Simulation summary

Q: What does r²SCAN give for BaSrCuSi (barium strontium copper silicide) (space group R3m)?
A: The phonon-limited resistivity at 300 K along the best direction in r2SCAN, with any correction for spin-orbit coupling is 33.73 μΩ cm.

Q: What does r²SCAN give for Ho2GaSe (holmium gallium selenide) (space group Cmcm)?
A: The volume is 23.2 Å³/atom.

Q: What does HSE06, with r2SCAN's spin-orbit correction give for YAlO3 (yttrium aluminum oxide) (space group Pnma)?
A: The calculated band gap in the photodiode is 7.35 eV.

Task: estimate the HSE06 result for monoclinic Gd2Mo3O12.
Answer: calculated band gap 4.70 eV